Calculations on Bi6SiTe10 (R-3m) with r²SCAN+rVV10 (remark: has imaginary modes) yield a softest phonon mode frequency (negative if unstable) of -37 cm⁻¹ and a phonon cut-off frequency ν_max of 223 cm⁻¹. With r2SCAN, we obtain for MnCo5 (P-62m) (remark: has imaginary modes) a softest phonon mode frequency (negative if unstable) of -131 cm⁻¹ and a phonon cut-off frequency ν_max of 314 cm⁻¹.